DFT-r2SCAN gives intermetallic WRu<sub>2</sub>Ir (Ama2, no. 40) a shear modulus of 207 GPa and a Young's modulus of 520 GPa.

r2SCAN+rVV10 gives B<sub>4</sub>C<sub>4</sub>Nd<sub>4</sub>Se<sub>2</sub>Te (Cmce, no. 64) a density of 6.65 g/cm³, an energy above competing phases of 50 meV/atom and a states at Fermi level of 0.26 per eV per atom.